DFT results

[PBEsol] rubidium rhodium fluoride (Rb3RhF6) [P-3m1] (remark: doubtful): conduction-band effective mass = 4.30 m_0
[PBEsol+D4] tribarium silicate (Ba3SiO5) [P-43m]: conduction-band effective mass = 0.41 m_0
[r2SCAN] PbN3Br [P21/m]: conduction-band effective mass = 1.06 m_0
[r2SCAN+D3(BJ)] yttrium indium selenide (YInSe3) [P3m1]: conduction-band effective mass = 0.19 m_0